Simulation summary

[r²SCAN] Sc4N (24-1) surface (space group #15): surface energy = 1.2 J/m2